L12 Pd3Sn, +3% biaxial strain in the (110) plane; r2SCAN; ρ_calc: 10.96 g/cc; average nearest-neighbor distance: 2.763 Å; minimum distance from Pd to its nearest neighbors: 2.763 Å; largest Pd–ligand distance in the first coordination shell: 2.914 Å; out-of-plane strain ε⊥ for the (110) orientation: -2.340 %
rhombohedral HgInPSe (No. 160); r2SCAN; ρ_calc: 6.438 g/cc; average nearest-neighbor distance: 2.538 Å; unit-cell parameter a: 4.237 Å; c-axis length: 21.17 Å; average P-site bond length (4 nearest neighbors): 2.542 Å
Fe2Al (I4/mmm); PBEsol; ρ_calc: 6.615 g/cc; average nearest-neighbor distance: 2.423 Å; mean separation ⟨d⟩ between iron and its 8 closest neighbors: 2.448 Å
tetragonal W5Cr (No. 123); r2SCAN; ρ_calc: 17.67 g/cc; average nearest-neighbor distance: 2.692 Å; unit-cell parameter a: 3.121 Å; c-axis length: 9.366 Å; average first-shell bond length around the W site: 2.804 Å